First-principles data

Task: estimate the rev-vdW-DF2 result for adsorbed SiH4 on Si-terminated TaSi2(10-12) carrying 6.5 pre-adsorbed I per nm² (lateral cell area: 1.53 nm²) (remark: the surface itself rearranges; an adsorbed state may be short-lived; the search may have missed a lower arrangement of the layer).
Answer: d(Si–H) in the adsorbate 1.49 Å